Computed values

We ran ωB97M-V//ωB97X-D3(BJ) on the gas-phase dissociative electron attachment e⁻ + Zr(SMe)4 → Zr(SMe)3 + SMe⁻ (remark: not checked against measurements) and found that its thermodynamic energy threshold E_thr at 0 K is 1.84 eV. When the gas-phase DEA reaction GeH2(OH2) + e⁻ → GeH(OH2) + H⁻ is calculated with ωB97M-V//ωB97X-D3(BJ) (remark: not checked against measurements), the thermodynamic energy threshold E_thr at 0 K is 2.22 eV.